Calculated properties

compound & space group & theory & remark & energy difference ΔE with respect to the P4mm arrangement having 17% dissimilar-atom pairs [meV per atom] \\
\hline
Nb2Ru3Ti2W & P4/mmm & HSE & doubtful: it includes the strain energy of another functional's geometry & 88.78 \\